{"formula": "HfCuZn₁₁", "sg": "#12", "xc": "r2SCAN meta-GGA", "reflectance (450 nm) [%]": 60, "reflectance (550 nm) [%]": 56, "reflectance (633 nm) [%]": 57, "reflectance (650 nm) [%]": 57}
{"formula": "Au₄Zn₅", "sg": "#12", "xc": "r2SCAN meta-GGA", "reflectance (450 nm) [%]": 68, "reflectance (550 nm) [%]": 76, "reflectance (633 nm) [%]": 77, "reflectance (650 nm) [%]": 78}